Crystal; Space group; System; Theory; Remark; Result
bulk ZnTe (F-43m) in which Li substitutes for 6.25% of the Zn (N_Li = 1.1×10²¹ cm⁻³); -; periodically repeated neutral impurity, at the pure host's r2SCAN+rVV10 lattice constants, SOC not included; HSE06 on r2SCAN geometries; this method missed its lab check; calculated Eg(doped) − Eg(undoped), taken between host-like band edges 0.065 eV
aqueous Ti(OH)3-OTi(OH)3 + OH⁻ reaction (Ti–O cleavage, TiO2 cluster model); -; reactants plus 2 explicit H2O, etchant conc. 1 M, hydrolysis route; ωB97M-V/C-PCM//B3LYP-D4; "this method missed its lab check; the change with temperature is unreliable; the metal has fewer neighbors than in many solids, so may react far more easily than its film; the metal may hold too few waters; ωB97M-V's barriers on metals are below measured ones; forms with a further bridge, which can be much lower, were left out"; per-bond log10 TST rate (rate in s⁻¹) for 1 M etchant at T = 80 °C 7.0
α-quartz silicon dioxide; P3221, No. 154; Al–Na defect pair (Al_Si–Na_i), q = 0; r²SCAN; such values missed their lab check; "initial-state chemical shift of the silicon 2p binding energy for one atom 4.0 Å from the centre of the defect, referenced to the perfect lattice 0.43 eV; initial-state chemical shift of the silicon 2p binding energy for one atom 4.2 Å from the centre of the defect, referenced to the perfect lattice 0.43 eV"
aluminium nitride (AlN); -; Mg–Y defect pair (MgAl–YAl), charge +1, spin 1, about C1 symmetry, nucleus: Y with 5 N at 2.14 to 2.83 Å, part of the defect, 2.19 Å from the atom with the most spin; r2SCAN on HSE06 geometries; the isotropic part lacks core polarization; "⁸⁹Y isotropic hyperfine coupling constant -6.07 MHz; ⁸⁹Y dipolar hyperfine coupling constant T (A∥ = A_iso + 2T) -7.10 MHz"
amorphous InGaZnO4 with 6.9 OH/nm²; -; band of the O-H stretch of hydrogen-bonded OH bonded to Ga and In (one mode per cell) at the reacting site after the step O-H* + TiCl4 → O-TiCl3* + HCl, slab model with a cell area of 1.2 nm²; GGA-PBEsol; "one small patch, and a learned potential made the glass; the product may have lower forms"; ⟨d⟩ of the stretching bonds 0.987 Å
Si(100)-(2×1) passivated with one Br per dimer atom (two per dimer); -; etch step (*Si)2(*SiBr)SiBr + Cl(g) → (*Si)2SiBrCl + *SiBr• (Cl• breaking the Si-Si dimer bond), in-plane supercell area: 1.18 nm2; transition-state theory on r2SCAN+rVV10; "this method missed its lab check on barriers; a barrierless path may exist; semilocal DFT tends to lower or remove radicals' barriers"; "log10(k/s⁻¹) from the adsorbed state at 25 °C 6.0; log10(k/s⁻¹) from the adsorbed state at 250 °C 8.8; log10(k/s⁻¹) from the adsorbed state at 600 °C 10.2"
[ReO3(OH)(H2O)](aq) + C2H5NO2(aq) = [ReO3(C2H4NO2)(H2O)](aq) + H2O; -; ligand, in any protonation state: glycinate; LC-ωPBE-D3(BJ)/SMD//B3LYP-D4 with no outer waters; not checked against measurements, and ωB97M-V/SMD's mean absolute error on binding constants is 9.3 log units; log K at 25 °C 4.4
monoclinic ZrO2; P21/c; Mg on Zr's site next to Nb on Zr's site, in its lowest form at each charge; r²SCAN; "its two charges lie on unlike sites or axes; not checked against measurements"; "charge-state transition level (−/2−) referenced to the VBM 3.65 eV; pressure coefficient of the (-1/-2) charge transition level with respect to the valence band edge 21 meV/GPa; rate of change with pressure of EC − ET for the (-1/-2) level -20 meV/GPa"
gaseous MgC17H33NO3, the monomer of Mg2(thd)2(dmamp)2; -; derived from the crystal (space group P-1, 1 formula unit per primitive cell); rev-vdW-DF2; -; harmonic wavenumber of the lowest-frequency vibrational mode 14 1/cm
amorphous Ga2O3; -; "O atom (bonded to 3 Ga; 3.24 Å from the defect) at an O vacancy (charge 0; the missing O was bonded to 3 Ga; nearest metals Ga at 1.4 Å, Ga at 1.5 Å, Ga at 2.3 Å, Ga at 3.3 Å and Ga at 3.3 Å)"; r²SCAN; "not checked against measurements; a learned potential made the glass; with the core hole its sign may differ"; "initial-state chemical shift of the O 1s binding energy from its mean in the defect-free film -0.16 eV; initial-state oxygen 1s core-electron binding energy minus that of the same atom without the defect 0.00 eV"
monoclinic hafnium dioxide; -; N–Nb defect pair (NO–NbHf), charge -1, spin 1/2, on the O site with 4 Hf at a mean 2.20 Å, about C1 symmetry, nucleus: Hf with 6 O at 2.06 to 2.25 Å and 1 N at 2.12 Å, 3.34 Å from the atom with the most spin, mean of 2 alike; HSE06; -; "net spin within the atom's Voronoi cell 0.007 electrons; s-projected spin magnetization within the atom's PAW sphere 0.001 electrons; atomic d spin population ρd (PAW sphere) 0.007 electrons"
amorphous In-Ga mixed oxide with a molar In-to-Ga ratio of 1:5; -; O atom (bonded to 3 Ga at 1.85 to 1.90 Å) (the highest in coupling of 3 such), no defects, quench #7; r2SCAN with semicore states; "such values missed their lab check; a learned potential made the glass"; electric quadrupole coupling constant C_Q of the O-17 nucleus 6.22 MHz
amorphous In-Ga oxide (In:Ga = 3:1); -; "Ga atom (bonded to 4 O; to 5 O without the defect; 2.29 Å from the defect) at an O vacancy (charge +2; the missing O was bonded to 2 In and 2 Ga; nearest metals Ga at 2.2 Å, Ga at 2.3 Å, In at 2.3 Å, In at 2.4 Å and Ga at 3.6 Å)"; HSE06 on r2SCAN geometries; "such values missed their lab check; a learned potential made the glass"; nuclear quadrupole coupling constant C_Q of ⁷¹Ga 22.8 MHz
clean (100) surface of TiN; -; "C atom (in C3H8N; bonded to 2 H, N and C) of the adsorbed product of the step Zr(NEtMe)4 → Zr(NEtMe)3* + NEtMe*, at a coverage of 0.86/nm²"; PBEsol ΔSCF on r2SCAN+rVV10 geometries; "not checked against measurements; the product may have lower forms; the hole is probably overscreened in this small cell"; core-level C 1s binding-energy shift (relative to C bonded to 2 H, N and C in gaseous Zr(NEtMe)4, after adding the adsorbate-free surface's work function) -1.63 eV
hafnium orthosilicate (HfSiO4); I41/amd, No. 141; Co-on-Hf substitution (CoHf), ground-state configuration in each charge state; HSE06; not checked against measurements; "V_rel (q = -2, EF = VBM) 3.3 Å^3; defect relaxation volume in charge state -2 at EF = E_CBM -4.6 Å^3"
reaction Ni(acac)2(g) + 1/2 Si2Cl6(g) + 9/2 H2(g) → NiSi(s) + 2 CH2CHCHCCH2(g) + 3 HCl(g) + 4 H2O(g); -; acac: acetylacetonate; r2SCAN+rVV10//rev-vdW-DF2; this method missed its lab check, putting depositions too far uphill; "reaction energy (electronic) 4.91 eV; reaction free energy at 200 °C with each gas at 1 bar 2.24 eV; reaction free energy at 300 °C with each gas at 1 bar 1.64 eV; reaction free energy at 400 °C with each gas at 1 bar 1.06 eV"
Sc interface diffusion at the Rh(111) ∥ α-Al2O3(0001) CSL interface (Al-terminated); -; 3:1 supercell match, relative rotation 30°, with the strain (-2.2% and -2.2%) applied to Al2O3; r²SCAN; "this method missed its lab check; an idealized interface; the cell's two interfaces act on each other across the thin layer"; ΔE_seg (reference: most stable solute site in bulk Rh, negative = segregation favored) -1.36 eV
the aqueous cleavage of the Si-N bond of SiF3-N(SiH3)2 (a cluster model of silicon nitride) by water (helped by acetic acid); -; 3 further explicit waters, etchant at 1 mol/L, associative path; ωB97M-V/SMD//B3LYP-D4; "this method missed its lab check; ωB97M-V's Si-N barriers are far below those from measured etch rates"; "overall free-energy barrier ΔG‡ (25 °C, largest climb from the reactants or any earlier minimum) 35.0 kJ mol⁻¹; per-bond log10 TST rate (rate in s⁻¹) for 1 M etchant at T = 25 °C 6.7; dilute-limit log k at 25 °C (k = second-order Eyring rate constant per bond in M⁻¹ s⁻¹) 6.7"
H3O⁺-assisted Si–O bond scission of Si(OH)2F-OH by aqueous H3PO4; -; 3 extra explicit H2O, [preassociated etchant] = 1 M, associative mechanism; PBE0-D3(BJ)/SMD//B3LYP-D4; "this method missed its lab check; the change with temperature is unreliable"; "log10 of the per-bond transition state theory rate in s⁻¹ at 80 °C with 1 M preformed etchant complex 3.9; log10 of the per-bond transition state theory rate in s⁻¹ at 160 °C with 1 M preformed etchant complex 3.6"
initially bare Mo(110), then modified (added N: 1.2 per nm²); -; recoil ejection of MoN from the surface, kick along the outward normal to the group MoN as a whole with ligands that it shared with its neighbours, which has 10 Mo-Mo and 3 N-Mo bonds to the surface and whose Mo lies 1.10 Å below the highest atom, 0.84 nm² cell at 0 K, one trajectory after a recoil of 9.319 eV, the departing fragment being the kicked atoms with any ligands that hung on them, less any that have broken away; r2SCAN molecular dynamics; -; "kinetic energy of the departing fragment along the surface normal at t = 147.86 fs 0.98 eV; kinetic energy of the departing fragment along the surface normal at t = 201.01 fs 0.44 eV; kinetic energy of the departing fragment along the surface normal at t = 228.41 fs 0.31 eV"
polar orthorhombic (Pca21) ZrO2 with La on 6.25% of the cation sites and W on 3.12% of the cation sites; -; stress-free, one quasi-random Zr29La2WO64 cell, uniform polarization reversal through the tetragonal structure; LDA; "the same calculation in r2SCAN+rVV10 missed its lab check; real films switch at far lower fields"; "intrinsic switching field from the maximum slope of the energy path, forward 7.6 MV/cm; intrinsic coercive field for backward switching, from the steepest slope of the energy path 8.5 MV/cm"
aluminium arsenide (AlAs); F-43m, No. 216; isotropic in-plane tensile strain, (100) orientation, out-of-plane lattice spacing optimized; r²SCAN; -; strain energy Es at biaxial strain ε = 24% 610.3 meV atom⁻¹
Ru2Al3; I4/mmm; Co on Ru's site, rich limits set by the pure elements or spontaneous vacancies, ignoring other compounds; r²SCAN; not checked against measurements; "dissolution energy of Co from bulk Co (Ru-rich) 0.78 eV; dissolution energy of Co from bulk Co (Al-rich) -1.14 eV"
regular O atom near the interface of SiO2 on 4H-SiC(1-100); -; 1.2 Å into the amorphous SiO2 from interface 2, total charge +1, reaction: H in a bond of the channel → H on the interface's O; HISS; "one path at one site in one model; not checked against measurements"; "energy barrier from the initial state to the transition state 1.56 eV; energy of the transition state relative to the final state 2.35 eV; ΔE_rxn -0.79 eV"